Calculated properties

We ran r²SCAN on cleavage through a sheet of interstitial H in the (111) plane of Si (space group Fd-3m) (1.95 H per nm² or 1 per 4 primitive cells of the plane, neutral cell, cut between atomic planes 2.36 Å apart) (remark: may be of another magnetic state; on a k-mesh that may miss the band edges) and found that its theoretical Eg with the two halves rigidly pulled apart by 0.25 Å is 0.00 eV, its theoretical Eg with the two halves rigidly pulled apart by 0.45 Å is 0.00 eV, its theoretical Eg with the two halves rigidly pulled apart by 0.55 Å is 0.00 eV, its theoretical Eg with the two halves rigidly pulled apart by 0.65 Å is 0.14 eV, its theoretical Eg with the two halves rigidly pulled apart by 0.9 Å is 0.23 eV and its theoretical Eg with the two halves rigidly pulled apart by 1.4 Å is 0.00 eV. When the removal of SiH3 from gaseous Si5H12 to leave Si(SiH3)3 is calculated with ωB97M-V//ωB97X-D3(BJ) (remark: not checked against measurements), the BDE at 0 K is 3.16 eV. We ran RPBE//rev-vdW-DF2 on NH2/NiAl(110), Al/Ni-terminated surface (0.94 nm² cell) (remark: not checked against measurements; the surface itself rearranges; at best metastable in rev-vdW-DF2; may be far too high, as forms that rebuild the surface were set aside) and found that its ΔEf per adsorbate at 13.8 nm^-2 vs. NH3(g) and H2(g), mean is 0.68 eV. We ran HSE06 (relaxed in HSE06) on substitutional F on the O site in amorphous In-Ga-O (In:Ga = 1:2) (at an O site originally bonded to Ga at 1.79 Å, Ga at 1.83 Å, Fermi level at the conduction band minimum, against ½F2 and ½O2) (remark: a learned potential made the glass; not checked against measurements; one site in one model) and found that its E^f (q = +1) is -0.47 eV and its E^f (q = -1) is -0.56 eV. When the binding of C3H2O4²⁻ to [Cu(C3H2O4)(H2O)3] in water to give [Cu(C3H2O4)2(H2O)]²⁻ and 2 H2O (ligand, in any protonation state: malonate) is calculated with LC-ωPBE-D3(BJ)/SMD//B3LYP-D4 with no outer waters (remark: the same calculation in ωB97M-V/SMD missed its lab check; the method's mean absolute error on like measurements is 8.8 log units), the log10 of the stability constant at 25 °C is 13.0. When an O atom (bonded to 3 In at 2.05 to 2.13 Å) in low-density amorphous structure of InGaZnO4 at 5.24 grams per cubic centimetre (defect-free, quenched sample 8) is calculated with r²SCAN (remark: such values missed their lab check; a learned potential made the glass), the ¹⁷O QCC (C_Q) is 5.66 MHz and the quadrupolar asymmetry is 0.29. We ran rev-vdW-DF2 on the surface reaction cyclo[CH(CH2CH3)CH2CH2CH2CH2](ads) → cyclo[C(CH2CH3)CH2CH2CH2CH2](ads) + H(ads) on Ni(111) and found that its dTS(C-H), breaking bond is 1.65 angstrom, its ν_imag of the transition state (magnitude, slab frozen) is 817 cm-1, its total net Bader charge of the adsorbed species in the TS geometry is -0.10 e and its ΔE_ZPE‡ for the forward reaction is -0.18 eV. When a Ga atom (in C2H8GaHfO3; bonded to 2 O and 2 C) of the adsorbed product of the step Hf-O-H* + GaMe3 → Hf-O-GaMe2* + CH4 (earlier: HfCl4 binds at O-H and loses Cl as HCl, then H2O replaces the grafted group's Cl with OH, releasing HCl (three times)) on (101) face of alpha-cristobalite SiO2 carrying 4.9 hydroxyls per square nanometre as single silanols (coverage 0.61 per nm²) is calculated with HSE06 ΔSCF on r2SCAN+rVV10 geometries (remark: not checked against measurements; the product may have lower forms), the Ga 2p3/2 CLS (ref. Ga bound to 3 C in GaMe3 gas) is -0.27 eV. We ran transition-state theory on optB88-vdW//r2SCAN+rVV10 on the reaction [C2H3O2]* + Hf(MeCp)2Me(OMe) → Me* + [C2H3O2]Hf(MeCp)2(OMe)* (Hf(MeCp)2Me(OMe) = methoxo(methyl)bis(methylcyclopentadienyl)hafnium) at a full inhibitor layer of acetic acid (bound by AcOH → C2H3O2* + ½ H2; 7.4 per nm²) on clean W(110) surface (1.48 nm² cell, gas at 10 Pa) (remark: not checked against measurements; from a constrained structure, not a true saddle; its electronic state is in doubt; the final products' energy is unknown; with estimated vibrations) and found that its log10 of the net rate per site in s⁻¹ at 150 °C, for this reaction in the absence of competing ones is -76.6, its log10 of the net rate per site in s⁻¹ at 250 °C, for this reaction in the absence of competing ones is -62.9 and its log10 of the net rate per site in s⁻¹ at 350 °C, for this reaction in the absence of competing ones is -53.7. When Ta on Si's site in zinc-blende GeSi (space group F-43m) (ordered model, charge +1, Ta relaxed off the site, like an interstitial beside a vacancy) is calculated with r²SCAN, the interatomic distance between Ta and the closest of the silicon atoms neighboring it or its unrelaxed position is 2.48 angstrom, the Ta–Si stretching force constant for the nearest Si among the neighbors of Ta and of its initial site is 8.8 eV/Å², the distance r(Ta–Ge) to the 2 nearest Ge atoms adjacent to Ta or to its site before relaxation is 2.59 angstrom, the spring constant for stretching between tantalum and each of the 2 closest germanium atoms adjacent to it or to its initial position is 6.4 eV/Å², the d(Ta–Si) for the 2nd–3rd closest Si neighboring Ta or its starting site is 2.60 angstrom and the Ta–Si bond-stretching force constant k (2nd–3rd closest Si among the neighbours of Ta and of its original site) is 5.3 eV/Å². When gaseous IrH2F2⁻ (singlet, anion of: difluorodihydridoiridium) is calculated with B2GP-PLYP-D3(BJ)//ωB97X-D3(BJ), the S–T gap E_triplet − E_singlet (without ZPVE) is 0.49 eV. When interstitial C (C_i) in 4H-silicon carbide (4H polytype, charge 0, spin 1, about Cs symmetry, nucleus: Si with 4 C at 1.78 to 1.88 Å, 1.78 Å from the atom with the most spin, mean of 2 alike) is calculated with PBEsol on HSE06 geometries, the net spin within the atom's Voronoi cell is 0.053 electrons. When the reaction SiIN(CH3)2* → SiN(CH3)2* + I* on Si-terminated HfSi(210) (axes b < c < a) is calculated with harmonic transition-state theory on rev-vdW-DF2 (remark: this method missed its lab check on barriers; no saddle was found on the path), the log10(kf/s⁻¹) at 200 °C is 11.2, the log10(kf/s⁻¹) at 300 °C is 11.6, the log10(kf/s⁻¹) at 400 °C is 11.9 and the base-10 logarithm of the per-site reverse rate constant in s⁻¹ at 300 °C and unit coverages is 10.3. When a stack of two antiparallel SnS2 monolayers slipping from the AbC AcB to the AbC BaC stacking sequence (under a vertical pressure of 2 GPa, sites lettered from the bottom, anions in capitals) is calculated with LDA (remark: not checked against measurements), the lattice constant (fixed at the monolayer value) is 3.619 angstrom, the change in the electrostatic potential step (top vacuum minus bottom vacuum) is -104.5 mV, the switchable out-of-plane polarization P_2D (half the absolute change in dipole per area) is 0.462 pC/m, the energy barrier for interlayer sliding is 43.97 meV per unit cell, the energy barrier per unit area for interlayer sliding is 3.876 meV/Å^2 and the ideal interlayer shear strength is 931 MPa. When the aqueous complexation reaction [Y(H2O)8]³⁺ + SO4²⁻ = [Y(SO4)(H2O)7]⁺ + H2O (ligand, in any protonation state: sulfate) is calculated with ωB97M-V/SMD//B3LYP-D4 with no outer waters (remark: this method missed its lab check; the method's mean absolute error on like measurements is 8.1 log units), the log10 of the stability constant at 25 °C is 11.5 and the standard-state reaction Gibbs free energy (25 °C) is -65.9 kJ/mol. We ran one-shot HSE06 on r2SCAN+rVV10 orbitals and geometries on a substrate-free ZrO2 film with a thickness of 16 cation layers, cut parallel to the (110) plane of the polar Pca21 crystal (polar axis c, bare) (remark: this method missed its lab check; the k-mesh can miss a band edge) and found that its mean bulk-based ionization potential (IP) of the top and bottom surfaces is 6.85 eV. When the gas-phase dissociation MoO2(OiPr) → MoO(OiPr) + O is calculated with ωB97M-V//ωB97X-D3(BJ) (remark: not checked against measurements), the BDE at 0 K is 6.21 eV. When wurtzite GaN alloyed with B at 8.33% of the cation sites ((0001) film at 0% biaxial strain, one quasi-random Ga44B4N48 cell, lowest unconstrained path found for polarization reversal in 48 formula units) is calculated with r²SCAN (remark: not checked against measurements), the polarisation switching barrier is 110.2 meV per formula unit. When the intermediate in the aqueous cleavage of the Zr-O bond of Zr(OH)3-OZr(OH)3 (a cluster model of ZrO2) by HBr (3 further explicit waters, etchant at 1 mol/L, its parts already together, a path on which the metal first binds the new group; at this point: with the bond whole and a new group other than water on the metal) is calculated with ωB97M-V/SMD//B3LYP-D4, the Zr(central)–O(leaving) Wiberg index is 0.48, the q_IAO(central Zr) is 1.64 e, the net atomic charge of the leaving O from IAO population analysis is -0.82 e and the bond order (Wiberg) of the new Zr–Br linkage is 0.51. We ran r²SCAN on an O vacancy (charge +1; the missing O was bonded to 1 In, 1 Ga and 1 Zn; nearest metals In at 1.5 Å, Zn at 2.1 Å, Zn at 2.8 Å, Ga at 3.2 Å and Ga at 3.4 Å) in amorphous phase of In-Ga-Zn-O with 4:2:3 cation stoichiometry (remark: not checked against measurements; a learned potential made the glass; this form is never the stable one in HSE06) and found that its standard deviation σ of the entire In, Ga and H hyperfine pattern in ESR is 567.7 mT, its overall ESR hyperfine broadening from In, Ga and H nuclei (standard deviation σ, single dominant nucleus excluded) is 18.7 mT and its unpaired-spin participation ratio relative to the cell size (about 170 atoms) is 0.039. When Sn on As's site in zinc-blende AlAs (space group F-43m) (charge -1, no free-carrier scattering, 1e20 defects/cm³) is calculated with r2SCAN + T-matrix and Boltzmann transport (remark: this method missed its lab check on dopants that give free carriers; the defect's scattering is probably a little low), the mode-averaged phonon-defect scattering rate at ν = 0.5 THz is 0.012 ns⁻¹, the mode-averaged phonon-defect scattering rate at ν = 1 THz is 0.25 ns⁻¹, the mode-averaged phonon-defect scattering rate at ν = 1.5 THz is 2.4 ns⁻¹, the mode-averaged phonon-defect scattering rate at ν = 2 THz is 35 ns⁻¹, the mode-averaged phonon-defect scattering rate at ν = 3 THz is 75 ns⁻¹ and the mode-averaged phonon-defect scattering rate at ν = 4 THz is 55 ns⁻¹. When the aqueous equilibrium [Si(C6H6O7)(OH)2(H2O)] ⇌ [Si(C6H6O7)(OH)3]⁻ + H⁺ (ligand, in any protonation state: citrate) is calculated with ωB97M-V/C-PCM//B3LYP-D4 with no outer waters and a literature proton hydration energy (remark: the same calculation in ωB97M-V/SMD missed its lab check), the acidity constant pK_a at 25 °C is -2.3. When ring opening of adsorbed cyclo[CCCHCHCH] to adsorbed CHCHCCCH on the mixed Co/Si-terminated CoSi(100) surface is calculated with rev-vdW-DF2 (remark: the saddle has no imaginary mode on a rigid slab), the breaking C–C bond length in the transition state is 2.25 angstrom, the total net Bader charge of the adsorbed species in the TS geometry is -2.11 e and the ΔE_ZPE‡ for the forward reaction is -0.10 eV. We ran scalar-relativistic PBE0 on an isolated neutral Tc–Rh atom pair (lowest electronic state found, head-on collision, by centre-of-mass energy) (remark: not checked against measurements) and found that its distance of closest approach r0 at E = 1 eV is 1.743 angstrom, its distance of closest approach r0 at E = 3 eV is 1.660 angstrom, its distance of closest approach r0 at E = 10 eV is 1.514 angstrom, its distance of closest approach r0 at E = 30 eV is 1.342 angstrom, its distance of closest approach r0 at E = 100 eV is 1.120 angstrom and its distance of closest approach r0 at E = 300 eV is 0.908 angstrom. When the (0001) lamella of four cubic-stacked layers in yttrium (Y) (space group P63/mmc) (both faces together) is calculated with r²SCAN (remark: not checked against measurements), the fault energy per unit area is 297 mJ/m² and the unrelaxed fault energy is 310 mJ/m². When the reaction H2* → 2 H* on Al-terminated θ-CuAl2(001) precovered with 8.2 CH3 per nm² (1.46 nm² cell) is calculated with harmonic transition-state theory on RPBE//rev-vdW-DF2 (remark: the surface itself rearranges), the log10(kf/s⁻¹) at 200 °C is -1.0, the log10(kf/s⁻¹) at 300 °C is 0.8, the log10(kf/s⁻¹) at 400 °C is 2.1, the base-10 logarithm of the per-site reverse rate constant in s⁻¹ at 300 °C and unit coverages is 3.7 and the base-10 logarithm of the reaction probability per incident gas molecule at 300 °C, if not blocked by the layer is -11.5. We ran r2SCAN+rVV10 on a surface Si atom (bonded to 4 Co and 2 Si, and to C of the adsorbate; 1.4 Å below the adsorbate-free surface's top heavy atom) beside reacted CF2 (split into CF (on Co and Si) and F (on Si)) on clean CoSi2(111) with the surface stacking sequence Si/Co/Si (coverage 0.91 per nm²) (remark: other products may be lower) and found that its d_min(Si–Co) is 2.25 angstrom, its largest bond length d(Si–Co) is 2.31 angstrom, its minimum Si–Si bond length is 2.58 angstrom, its longest Si–Si bond length is 2.59 angstrom and its Si–C bond length to the adsorbate is 2.06 angstrom. When the gas-phase dissociative electron attachment e⁻ + NbOF → NbO⁻ + F is calculated with CCSD(T)//ωB97X-D3(BJ) (remark: not checked against measurements; some of this molecule's thresholds have a large triples correction), the thermochemical threshold Eth(0 K) is 4.51 eV. When a self-supporting film (orientation (100), thickness 2.32 nm) of copper (Cu) (space group Fm-3m) (13 atomic layers) is calculated with PBEsol on rescaled r2SCAN geometries (remark: not checked against measurements), the energy per atom relative to the bulk crystal at 0 K is 0.108 eV/atom and the excess energy per unit nominal surface area at 0 K is 1.78 J m⁻². We ran PBE0-D3(BJ) on the gas-phase reaction [IrCl(PF3)2]2 → 2 IrCl(PF3)2 (remark: not checked against measurements) and found that its heat of dissociation at 298 K is 203.9 kJ/mol and its ΔrS(298 K, 1 bar) is 197 J/(mol K). We ran HSE06 on a boron–nitrogen divacancy (VB–VN) in c-boron nitride (charge -1, spin 1/2, about Cs symmetry, nucleus: B with 4 N at 1.52 to 1.59 Å, 1.52 Å from the atom with the most spin, mean of 2 alike) (remark: in a test radical the isotropic part was over 25% off the all-electron value) and found that its A(¹¹B) principal value (smallest in magnitude) is -11.7 MHz, its middle ¹¹B hyperfine tensor eigenvalue (ordered by magnitude) is -20.3 MHz, its principal ¹¹B hyperfine coupling constant with the largest absolute value is -20.9 MHz and its core spin-polarisation contribution to the ¹¹B Fermi contact term is 1.79 MHz. We ran HSE06 on r2SCAN geometries on a Ga atom (bonded to 4 O; 2.58 Å from the defect) at an O vacancy holding one H (charge +1; as H on metal; the missing O was bonded to 3 Ga; nearest metals Ga at 1.7 Å, Ga at 2.5 Å, Ga at 2.6 Å, Ga at 3.6 Å and Ga at 3.6 Å) in am-Ga2O3 (remark: such values missed their lab check; a learned potential made the glass; includes a lasting rearrangement of the glass) and found that its ⁷¹Ga quadrupolar coupling constant C_Q is 18.1 MHz.